First-principles data

Crystal	Symmetry	Method	Result
Zr2Co2Ag	No. 127	r2SCAN meta-GGA	Co quadrupolar coupling constant C_Q (absolute value) 28.4 MHz; position of the highest-frequency peak in the cobalt NQR spectrum 5.64 MHz; electric field gradient (EFG) V_zz at silver nuclei 12.4 ×10²¹ V/m²; η_Q(Ag) 0.00
YCrTaO6	No. 163	r²SCAN+U	O quadrupolar coupling constant C_Q (absolute value) 2.22 MHz; position of the highest-frequency peak in the oxygen NQR spectrum 0.656 MHz
NaAgCu2Cl4	I-42m	r2SCAN meta-GGA	Cl quadrupolar coupling constant C_Q (absolute value) 13.6 MHz; position of the highest-frequency peak in the chlorine NQR spectrum 6.90 MHz
Rb2Hg2ThI6	No. 12	r²SCAN+rVV10	Th quadrupolar coupling constant C_Q (absolute value) 220 MHz; position of the highest-frequency peak in the thorium NQR spectrum 64.2 MHz
LiZn(CO3)(OH)	No. 31	r2SCAN meta-GGA	Zn quadrupolar coupling constant C_Q (absolute value) 9.40 MHz; position of the highest-frequency peak in the zinc NQR spectrum 2.70 MHz; electric field gradient (EFG) V_zz at hydrogen nuclei 3.52 ×10²¹ V/m²; η_Q(H) 0.03; H quadrupolar coupling constant C_Q (absolute value) 0.243 MHz; position of the highest-frequency peak in the hydrogen NQR spectrum 0.184 MHz
TaNb2W2Mo4	No. 12	r2SCAN meta-GGA	Nb quadrupolar coupling constant C_Q (absolute value) 25.1 MHz; position of the highest-frequency peak in the niobium NQR spectrum 4.15 MHz; electric field gradient (EFG) V_zz at tungsten nuclei -2.96 ×10²¹ V/m²; η_Q(W) 0.58
La7GeBi2N2	No. 139	r²SCAN+rVV10	Bi quadrupolar coupling constant C_Q (absolute value) 111 MHz; position of the highest-frequency peak in the bismuth NQR spectrum 18.4 MHz; electric field gradient (EFG) V_zz at nitrogen nuclei 0.13 ×10²¹ V/m²; η_Q(N) 0.00; N quadrupolar coupling constant C_Q (absolute value) 0.066 MHz; position of the highest-frequency peak in the nitrogen NQR spectrum 0.049 MHz
La2CoPt3As4	P-4m2	r2SCAN meta-GGA	Co quadrupolar coupling constant C_Q (absolute value) 51.7 MHz; position of the highest-frequency peak in the cobalt NQR spectrum 11.1 MHz